With HSE06 on r2SCAN geometries, we obtain for InGaZnO4 (R3m) with Mn on 11.1% of the Zn sites (1.4×10²¹ cm⁻³) (crystal with Ga and Zn in separate layers, periodic array of neutral dopants, at the undoped r2SCAN lattice, no spin-orbit coupling) (remark: not checked against measurements; the valence band edge is ill-defined) a computed mean energy of the second-lowest spin-majority Mn d level within the gap, measured from the valence-band maximum of 1.01 eV, a computed bottom of the second-lowest majority-spin Mn d level in the gap (above the valence band edge) of 0.95 eV, a computed top of the second-lowest majority-spin Mn d level in the gap (above the valence band edge) of 1.05 eV, a filling of the second-lowest majority-spin Mn d level in the gap of 100 % and a share on Mn of the second-lowest majority-spin Mn d level in the gap of 60 %.